First-principles data

With r2SCAN, we obtain for Sc$_3$RhAl$_3$Si$_2$ (space group P$\bar{6}$2m, #189) a volume of 17.0 Å³/atom. With r2SCAN, we obtain for LaRuAl$_4$Ge$_2$ (space group P4/mmm, #123) an interband ε2 (0.5 eV) of 41, an interband ε2 (0.75 eV) of 34, an interband ε2 (1 eV) of 39, an interband ε2 (1.25 eV) of 35, an interband ε2 (1.5 eV) of 29 and an interband ε2 (2 eV) of 23. Calculations on YIrGa (space group Pnma, #62) with r2SCAN yield an electrons per atom (filled shells, Y 4d) of 2.0, a band centre from the Fermi level (filled shells, Y 4d) of -2.71 eV, an electrons per atom (filled shells, Ir 5d) of 8.1, a band centre from the Fermi level (filled shells, Ir 5d) of -2.56 eV, an electrons per atom (filled shells, Ga 4s) of 1.2 and a band centre from the Fermi level (filled shells, Ga 4s) of -6.93 eV. Calculations on Co$_3$Ga$_3$Ge (space group R$\bar{3}$m, #166) with r2SCAN yield a field gradient Vzz (Co) of -2.16 ×10²¹ V/m², a field gradient's asymmetry (Co) of 0.63, a quadrupole coupling size (Co) of 21.9 MHz, a highest NQR line (Co) of 4.50 MHz, a field gradient Vzz (Ga) of 9.24 ×10²¹ V/m² and a field gradient's asymmetry (Ga) of 0.35.